Simulation summary

When AlPtW4MoTi in #6 is calculated with DFT (PBEsol), the DOS within ~0.4 eV of EF is 0.884 states/eV per atom, the Hill shear modulus is 112.6 GPa, the E_VRH is 295.4 GPa, the highest phonon frequency at q = 0 for the cell used in the calculation is 347.6 cm⁻¹, the energy of mixing ΔE_mix (reference states: TiMo5PtAl and TiW5PtAl, both in space group Pmm2) is -0.059 meV atom⁻¹ and the Voigt-Reuss-Hill Poisson ratio ν_VRH is 0.312.